We ran LAK on r2SCAN geometries on an O atom (bonded to 3 In and 1 Zn; 2.40 Å from the defect) at interstitial H (charge -1; as H on metal; nearest metals In at 1.8 Å, In at 2.0 Å, Zn at 2.5 Å, Zn at 2.7 Å and In at 2.9 Å) in In-Ga-Zn oxide (amorphous, 5:1:3 metal atomic ratio) (remark: such values missed their lab check; a learned potential made the glass; usually not the lowest form at this charge) and found that its ¹⁷O C_Q is -2.64 MHz.
We ran LAK on r2SCAN geometries on an O atom (bonded to 4 Zn; 3.53 Å from the defect) at an O vacancy (charge 0; the missing O was bonded to 1 In, 1 Ga and 2 Zn; nearest metals Zn at 1.8 Å, In at 1.9 Å, Zn at 1.9 Å, Ga at 2.5 Å and Zn at 3.4 Å) in In-Ga-Zn oxide (amorphous, 1:1:2 metal atomic ratio) (remark: such values missed their lab check; a learned potential made the glass; the sign means little, as η is near 1) and found that its ¹⁷O C_Q is -0.64 MHz.